According to one-shot HSE06 on r2SCAN+rVV10 orbitals and geometries, a freestanding (101)-oriented Hf0.5Zr0.5O2 thin film 8 cation layers thick, cut from the ferroelectric orthorhombic Pca2_1 phase (polar axis c, Hf and Zr in alternate planes, with 3 HCl taken up on each face per 37 Å² cell) (remark: not checked against measurements; includes the effect of the field from its faces' net charge; it may have no barrier to the lower form; only metastable) has a surface excess energy per unit area relative to the parent crystal and gaseous HCl at 0 K, averaged over both sides of 0.141 J m⁻² and a total energy referenced to the bulk monoclinic (P21/c) crystal and isolated HCl molecules at T = 0 K of 106.7 meV per cation.